Simulation summary

Task: estimate the PBEsol result for SrCa2Zn2Ga2 in R-3m (remark: without LO-TO splitting).
Answer: highest Γ-point phonon frequency 193 cm⁻¹

Task: estimate the PET-OMat-S (machine-learned potential) result for BaSI in C2/m (remark: without LO-TO splitting).
Answer: highest Γ-point phonon frequency 476 cm⁻¹